{"formula": "CaPtAs", "sg": "I4₁md", "case": "r2SCAN-optimized geometry", "xc": "LAK + Boltzmann transport with a constant mean free path", "remark": "the same calculation in r2SCAN missed its lab check; a component's sign depends on the scattering that is assumed; so anisotropic that a polycrystal's value can lie far from the mean", "weak-field ordinary Hall coefficient at 295 K with the magnetic field along the a axis [×10⁻¹⁰ m³/C]": 4.70, "ordinary part of the weak-field Hall coefficient at 295 K for H//c (RH < 0 if electron-like) [×10⁻¹⁰ m³/C]": 1.51, "ordinary RH at 295 K (low-field limit, directional average, negative if electron-like) [×10⁻¹⁰ m³/C]": 3.64}
{"formula": "NaMo6Se8", "sg": "R-3", "case": "r2SCAN structure", "xc": "r²SCAN + Boltzmann transport with a constant mean free path", "remark": "this method missed its lab check", "weak-field ordinary Hall coefficient at 295 K with the magnetic field along the a axis [×10⁻¹⁰ m³/C]": 12.4, "ordinary part of the weak-field Hall coefficient at 295 K for H//c (RH < 0 if electron-like) [×10⁻¹⁰ m³/C]": 4.91, "ordinary RH at 295 K (low-field limit, directional average, negative if electron-like) [×10⁻¹⁰ m³/C]": 9.89}
{"formula": "β-MgAgSb", "case": "r2SCAN-optimized geometry", "xc": "PBEsol + Boltzmann transport with a constant mean free path", "remark": "the same calculation in r2SCAN missed its lab check", "weak-field ordinary Hall coefficient at 295 K with the magnetic field along the a axis [×10⁻¹⁰ m³/C]": 6.29, "ordinary part of the weak-field Hall coefficient at 295 K for H//c (RH < 0 if electron-like) [×10⁻¹⁰ m³/C]": -1.88, "ordinary RH at 295 K (low-field limit, directional average, negative if electron-like) [×10⁻¹⁰ m³/C]": 3.57}
{"formula": "Sc₂BC₂", "sg": "I4/mmm", "case": "r2SCAN-optimized geometry", "xc": "LAK + Boltzmann transport with a constant relaxation time", "remark": "the same calculation in r2SCAN missed its lab check on Hall coefficients for a constant mean free path; a component's sign depends on the scattering that is assumed", "weak-field ordinary Hall coefficient at 295 K with the magnetic field along the a axis [×10⁻¹⁰ m³/C]": -0.537, "ordinary part of the weak-field Hall coefficient at 295 K for H//c (RH < 0 if electron-like) [×10⁻¹⁰ m³/C]": -1.29, "ordinary RH at 295 K (low-field limit, directional average, negative if electron-like) [×10⁻¹⁰ m³/C]": -0.788}
{"formula": "Ti6Si2B", "sg": "P-62m", "case": "r2SCAN structure", "xc": "LAK + Boltzmann transport with a constant mean free path", "remark": "the same calculation in r2SCAN missed its lab check; so anisotropic that a polycrystal's value can lie far from the mean", "weak-field ordinary Hall coefficient at 295 K with the magnetic field along the a axis [×10⁻¹⁰ m³/C]": 1.93, "ordinary part of the weak-field Hall coefficient at 295 K for H//c (RH < 0 if electron-like) [×10⁻¹⁰ m³/C]": 8.15, "ordinary RH at 295 K (low-field limit, directional average, negative if electron-like) [×10⁻¹⁰ m³/C]": 4.01}
{"formula": "LuAg₂", "sg": "I4/mmm", "case": "r2SCAN-optimized geometry", "xc": "HSE06 + Boltzmann transport with a constant relaxation time", "remark": "the same calculation in r2SCAN missed its lab check on Hall coefficients for a constant mean free path", "weak-field ordinary Hall coefficient at 295 K with the magnetic field along the a axis [×10⁻¹⁰ m³/C]": -3.72, "ordinary part of the weak-field Hall coefficient at 295 K for H//c (RH < 0 if electron-like) [×10⁻¹⁰ m³/C]": 0.704, "ordinary RH at 295 K (low-field limit, directional average, negative if electron-like) [×10⁻¹⁰ m³/C]": -2.25}
{"formula": "AuBe5-type ZrCu₅", "case": "r2SCAN-optimized geometry", "xc": "r²SCAN + SOC + Boltzmann transport with a constant relaxation time", "remark": "the same calculation in r2SCAN missed its lab check on Hall coefficients for a constant mean free path; the mean Hall coefficient's sign depends on the scattering that is assumed", "ordinary RH at 295 K (low-field limit, negative if electron-like) [×10⁻¹⁰ m³/C]": -0.574}
{"formula": "Ru₂B₃", "sg": "P6₃/mmc", "case": "r2SCAN-optimized geometry", "xc": "r²SCAN + SOC + Boltzmann transport with a constant mean free path", "remark": "the same calculation in r2SCAN missed its lab check; a component's sign depends on the scattering that is assumed", "weak-field ordinary Hall coefficient at 295 K with the magnetic field along the a axis [×10⁻¹⁰ m³/C]": 3.88, "ordinary part of the weak-field Hall coefficient at 295 K for H//c (RH < 0 if electron-like) [×10⁻¹⁰ m³/C]": -1.13, "ordinary RH at 295 K (low-field limit, directional average, negative if electron-like) [×10⁻¹⁰ m³/C]": 2.21}
{"formula": "BaPd₄B", "sg": "Pnma", "case": "r2SCAN-relaxed structure, b < a < c", "xc": "r²SCAN + Boltzmann transport with a constant relaxation time", "remark": "this method missed its lab check on Hall coefficients for a constant mean free path; the mean Hall coefficient's sign depends on the scattering that is assumed; so anisotropic that a polycrystal's value can lie far from the mean", "weak-field ordinary Hall coefficient at 295 K with the magnetic field along the a axis [×10⁻¹⁰ m³/C]": 11.4, "ordinary Hall coefficient R0 at 295 K in a weak field parallel to b (negative for electron-like carriers) [×10⁻¹⁰ m³/C]": -5.33, "ordinary part of the weak-field Hall coefficient at 295 K for H//c (RH < 0 if electron-like) [×10⁻¹⁰ m³/C]": -8.47, "ordinary RH at 295 K (low-field limit, directional average, negative if electron-like) [×10⁻¹⁰ m³/C]": -0.803}
{"formula": "NiAs-type LaI", "case": "r2SCAN-optimized geometry", "xc": "r²SCAN + Boltzmann transport with a constant mean free path", "remark": "this method missed its lab check; the structure isn't fully relaxed; without dispersion, so weakly bound layers or chains may lie too far apart; the bands' parts of the mean Hall coefficient nearly cancel, so unequal scattering could change even its sign; so anisotropic that a polycrystal's value can lie far from the mean", "weak-field ordinary Hall coefficient at 295 K with the magnetic field along the a axis [×10⁻¹⁰ m³/C]": -6.93, "ordinary part of the weak-field Hall coefficient at 295 K for H//c (RH < 0 if electron-like) [×10⁻¹⁰ m³/C]": -6.28, "ordinary RH at 295 K (low-field limit, directional average, negative if electron-like) [×10⁻¹⁰ m³/C]": -6.71}
{"formula": "RhTe₂", "sg": "Pa-3", "case": "r2SCAN-optimized geometry", "xc": "PBEsol + Boltzmann transport with a constant relaxation time", "remark": "the same calculation in r2SCAN missed its lab check on Hall coefficients for a constant mean free path", "ordinary RH at 295 K (low-field limit, negative if electron-like) [×10⁻¹⁰ m³/C]": -2.94}
{"formula": "CsCl-type TiRu", "case": "r2SCAN-optimized geometry", "xc": "HSE06 + Boltzmann transport with a constant mean free path", "remark": "the same calculation in r2SCAN missed its lab check", "ordinary RH at 295 K (low-field limit, negative if electron-like) [×10⁻¹⁰ m³/C]": 3.28}
{"formula": "TiAl3-type NbGa₃", "xc": "PBEsol + Boltzmann transport with electron-phonon scattering", "remark": "the same calculation in r2SCAN missed its lab check on Hall coefficients for a constant mean free path", "weak-field ordinary Hall coefficient at 295 K with the magnetic field along the a axis [×10⁻¹⁰ m³/C]": -16.5, "ordinary part of the weak-field Hall coefficient at 295 K for H//c (RH < 0 if electron-like) [×10⁻¹⁰ m³/C]": 72.1, "ordinary RH at 295 K (low-field limit, directional average, negative if electron-like) [×10⁻¹⁰ m³/C]": 13.1, "Hall mobility μH limited by electron-phonon scattering (T = 295 K, from orientationally averaged quantities) [cm² V⁻¹ s⁻¹]": 55}
{"formula": "CeCo4B4-type LuRh₄B₄", "case": "r2SCAN-optimized geometry", "xc": "PBEsol + Boltzmann transport with a constant mean free path", "remark": "the same calculation in r2SCAN missed its lab check", "weak-field ordinary Hall coefficient at 295 K with the magnetic field along the a axis [×10⁻¹⁰ m³/C]": -0.723, "ordinary part of the weak-field Hall coefficient at 295 K for H//c (RH < 0 if electron-like) [×10⁻¹⁰ m³/C]": -1.98, "ordinary RH at 295 K (low-field limit, directional average, negative if electron-like) [×10⁻¹⁰ m³/C]": -1.14}
{"formula": "La₄RuCd", "sg": "F-43m", "case": "r2SCAN-optimized geometry", "xc": "r²SCAN + SOC + Boltzmann transport with a constant relaxation time", "remark": "the same calculation in r2SCAN missed its lab check on Hall coefficients for a constant mean free path", "ordinary RH at 295 K (low-field limit, negative if electron-like) [×10⁻¹⁰ m³/C]": -14.1}
{"formula": "Y₂Rh₃Sn₅", "sg": "Cmc2₁", "case": "relaxed using the r2SCAN functional, a the shortest axis and b the longest", "xc": "HSE06 + Boltzmann transport with a constant mean free path", "remark": "the same calculation in r2SCAN missed its lab check; so anisotropic that a polycrystal's value can lie far from the mean", "weak-field ordinary Hall coefficient at 295 K with the magnetic field along the a axis [×10⁻¹⁰ m³/C]": 8.56, "ordinary Hall coefficient R0 at 295 K in a weak field parallel to b (negative for electron-like carriers) [×10⁻¹⁰ m³/C]": 4.20, "ordinary part of the weak-field Hall coefficient at 295 K for H//c (RH < 0 if electron-like) [×10⁻¹⁰ m³/C]": 3.10, "ordinary RH at 295 K (low-field limit, directional average, negative if electron-like) [×10⁻¹⁰ m³/C]": 5.28}
{"formula": "Lu5Pb3", "sg": "P63/mcm", "case": "r2SCAN structure", "xc": "LAK + Boltzmann transport with a constant relaxation time", "remark": "the same calculation in r2SCAN missed its lab check on Hall coefficients for a constant mean free path", "weak-field ordinary Hall coefficient at 295 K with the magnetic field along the a axis [×10⁻¹⁰ m³/C]": -17.4, "ordinary part of the weak-field Hall coefficient at 295 K for H//c (RH < 0 if electron-like) [×10⁻¹⁰ m³/C]": -5.55, "ordinary RH at 295 K (low-field limit, directional average, negative if electron-like) [×10⁻¹⁰ m³/C]": -13.4}
{"formula": "InNbS₂", "sg": "P-6m2", "case": "r2SCAN-optimized geometry", "xc": "HSE06 + Boltzmann transport with a constant mean free path", "remark": "the same calculation in r2SCAN missed its lab check", "weak-field ordinary Hall coefficient at 295 K with the magnetic field along the a axis [×10⁻¹⁰ m³/C]": 3.77, "ordinary part of the weak-field Hall coefficient at 295 K for H//c (RH < 0 if electron-like) [×10⁻¹⁰ m³/C]": 2.17, "ordinary RH at 295 K (low-field limit, directional average, negative if electron-like) [×10⁻¹⁰ m³/C]": 3.24}
{"formula": "inverse perovskite La₃InN", "case": "r2SCAN-optimized geometry", "xc": "HSE06 + Boltzmann transport with a constant mean free path", "remark": "the same calculation in r2SCAN missed its lab check; without dispersion, so weakly bound layers or chains may lie too far apart", "ordinary RH at 295 K (low-field limit, negative if electron-like) [×10⁻¹⁰ m³/C]": -5.50}
{"formula": "LaPtGa", "sg": "Pnma", "case": "r2SCAN-relaxed structure, b < a < c", "xc": "r²SCAN + Boltzmann transport with a constant relaxation time", "remark": "this method missed its lab check on Hall coefficients for a constant mean free path; the mean Hall coefficient's sign depends on the scattering that is assumed", "weak-field ordinary Hall coefficient at 295 K with the magnetic field along the a axis [×10⁻¹⁰ m³/C]": 3.77, "ordinary Hall coefficient R0 at 295 K in a weak field parallel to b (negative for electron-like carriers) [×10⁻¹⁰ m³/C]": -2.36, "ordinary part of the weak-field Hall coefficient at 295 K for H//c (RH < 0 if electron-like) [×10⁻¹⁰ m³/C]": 3.26, "ordinary RH at 295 K (low-field limit, directional average, negative if electron-like) [×10⁻¹⁰ m³/C]": 1.55}
{"formula": "YNiGe₂", "sg": "Cmcm", "case": "relaxed using the r2SCAN functional, a the shortest axis and b the longest", "xc": "r²SCAN + Boltzmann transport with a constant relaxation time", "remark": "this method missed its lab check on Hall coefficients for a constant mean free path; a component's sign depends on the scattering that is assumed", "weak-field ordinary Hall coefficient at 295 K with the magnetic field along the a axis [×10⁻¹⁰ m³/C]": 4.89, "ordinary Hall coefficient R0 at 295 K in a weak field parallel to b (negative for electron-like carriers) [×10⁻¹⁰ m³/C]": 0.355, "ordinary part of the weak-field Hall coefficient at 295 K for H//c (RH < 0 if electron-like) [×10⁻¹⁰ m³/C]": 1.10, "ordinary RH at 295 K (low-field limit, directional average, negative if electron-like) [×10⁻¹⁰ m³/C]": 2.12}
{"formula": "Heusler YPd₂In", "case": "r2SCAN-optimized geometry", "xc": "HSE06 + Boltzmann transport with a constant mean free path", "remark": "the same calculation in r2SCAN missed its lab check; the lattice has imaginary phonons at 295 K in one or more functionals; the mean Hall coefficient's sign depends on the scattering that is assumed", "ordinary RH at 295 K (low-field limit, negative if electron-like) [×10⁻¹⁰ m³/C]": 0.871}
{"formula": "LiCu₂Sn", "sg": "P6₃/mmc", "case": "r2SCAN-optimized geometry", "xc": "LAK + Boltzmann transport with a constant mean free path", "remark": "the same calculation in r2SCAN missed its lab check", "weak-field ordinary Hall coefficient at 295 K with the magnetic field along the a axis [×10⁻¹⁰ m³/C]": 2.07, "ordinary part of the weak-field Hall coefficient at 295 K for H//c (RH < 0 if electron-like) [×10⁻¹⁰ m³/C]": 3.35, "ordinary RH at 295 K (low-field limit, directional average, negative if electron-like) [×10⁻¹⁰ m³/C]": 2.49}
{"formula": "AlB2-type HfB₂", "case": "r2SCAN-optimized geometry", "xc": "LAK + Boltzmann transport with a constant mean free path", "remark": "the same calculation in r2SCAN missed its lab check", "weak-field ordinary Hall coefficient at 295 K with the magnetic field along the a axis [×10⁻¹⁰ m³/C]": -15.7, "ordinary part of the weak-field Hall coefficient at 295 K for H//c (RH < 0 if electron-like) [×10⁻¹⁰ m³/C]": -9.27, "ordinary RH at 295 K (low-field limit, directional average, negative if electron-like) [×10⁻¹⁰ m³/C]": -13.6}